Calculated properties

| Compound | Space group | Case | Method | Remark | Photoluminescence (PL) emission energy of divalent manganese from r2SCAN with a Hubbard U correction [eV] |
|---|---|---|---|---|---|
| tetragonal MgGa$_{2}$GeN$_{4}$ | I$\bar{4}$2m, #121 | - | r2SCAN+U, scaled to measurement | - | 2.12 |
| ZnZrF6 | R-3 | - | r2SCAN+U, scaled to measurement | - | 2.11 |
| orthorhombic MgCd$_{2}$S$_{3}$ | Cmc2$_{1}$, #36 | - | r2SCAN+U, scaled to measurement | - | 2.33 |
| tetragonal ordered Mg$_{0.5}$Hg$_{0.25}$Cd$_{0.25}$S | I$\bar{4}$2m, #121 | - | r2SCAN+U, scaled to measurement | - | 2.13 |
| orthorhombic CaZn$_{2}$F$_{6}$ | Pnma, #62 | ion: Mn2+ | r2SCAN+U, scaled to measurement | - | 2.066 |
| Ca2ScTaO6 | P21/c | - | r2SCAN+U, scaled to measurement | - | 2.02 |
| scheelite-type CaMoO4 | I41/a | - | r2SCAN+U, scaled to measurement | - | 2.23 |
| petedunnite (CaZnSi$_{2}$O$_{6}$) | - | ion: Mn2+ | r2SCAN+U, scaled to measurement | - | 1.766 |
| rhombohedral Ba$_{2}$MgB$_{6}$O$_{12}$ | R$\bar{3}$, #148 | - | r2SCAN+U, scaled to measurement | - | 1.99 |
| 6H-TlZnF$_{3}$ | - | - | r2SCAN+U, scaled to measurement | - | 2.16 |
| rhombohedral ordered MgTe$_{0.25}$Se$_{0.75}$ | R3m, #160 | - | r2SCAN+U, scaled to measurement | - | 2.39 |
| monoclinic Ca$_{3}$Al$_{2}$N$_{4}$ | C2/c, #15 | - | r2SCAN+U, scaled to measurement | - | 1.68 |
| cubic barium calcium tungstate | - | - | r2SCAN+U, scaled to measurement | - | 1.85 |
| BaZnO2 | Cmcm | - | r2SCAN+U, scaled to measurement | - | 2.24 |
| monoclinic magnesium hydrogen selenite | P2$_{1}$/c, #14 | - | r2SCAN+U, scaled to measurement | - | 1.60 |
| Sr2Ca2NF5 | Immm | - | r2SCAN+U, scaled to measurement | - | 1.66 |
| tetragonal MgZnSnO$_{4}$ | P4$_{1}$22, #91 | - | r2SCAN+U, scaled to measurement | - | 2.53 |
| rhombohedral calcium zirconium borate | R$\bar{3}$, #148 | - | r2SCAN+U, scaled to measurement | - | 2.25 |
| monoclinic ordered K$_{0.5}$Na$_{0.5}$MgSi$_{2}$O$_{5}$F | C2, #5 | - | r2SCAN+U, scaled to measurement | - | 1.75 |
| cubic ordered ZnSe$_{0.25}$S$_{0.75}$ | P$\bar{4}$3m, #215 | - | r2SCAN+U, scaled to measurement | - | 2.18 |
| tetragonal ordered Mg$_{0.5}$Cd$_{0.5}$S | P$\bar{4}$m2, #115 | - | r2SCAN+U, scaled to measurement | - | 2.21 |
| orthorhombic MgGa$_{2}$SiN$_{4}$ | Pmn2$_{1}$, #31 | - | r2SCAN+U, scaled to measurement | - | 2.19 |
| rhombohedral ordered Sr$_{0.8}$Ca$_{0.2}$O | R$\bar{3}$m, #166 | - | r2SCAN+U, scaled to measurement | - | 2.09 |
| Mg2ZnO3 | P-3m1 | - | r2SCAN+U, scaled to measurement | - | 1.74 |
| orthorhombic MgSiN2 | Pna21 | - | r2SCAN+U, scaled to measurement | relaxed in a mixed state, so perhaps too high | 2.20 |
| Ba2MgTeO6 | Fm-3m | - | r2SCAN+U, scaled to measurement | - | 2.24 |
| monoclinic magnesium perchlorate | P2$_{1}$/c, #14 | - | r2SCAN+U, scaled to measurement | - | 1.91 |
| Mg4Nb2O9 | P-3c1 | - | r2SCAN+U, scaled to measurement | - | 1.47 |
| triclinic magnesium phosphate | P$\bar{1}$, #2 | - | r2SCAN+U, scaled to measurement | - | 1.98 |
| Mg4ZnS5 | I-4m2 | - | r2SCAN+U, scaled to measurement | - | 2.34 |
| Ca2InCl5 | P21/c | - | r2SCAN+U, scaled to measurement | - | 2.05 |
| cubic Ca$_{6}$GeO$_{8}$ | Fm$\bar{3}$m, #225 | - | r2SCAN+U, scaled to measurement | - | 1.94 |